DFT results

1. near-interfacial H_i defect in an a-La$_{2}$O$_{3}$/a-SiO$_{2}$ stack, site in a-SiO$_{2}$ at 3.5 Å from interface no. 2, bound to 1 O in the +1 state and to 1 Si in the -1 state: HISS (remark: one site in one model; includes a wider rearrangement of the stack; its depth differs with its charge; the same calculation in HSE06 missed its lab check) Fermi level above the amorphous La$_{2}$O$_{3}$ VBM at which charge states +1 and -1 have equal formation energy 3.77 eV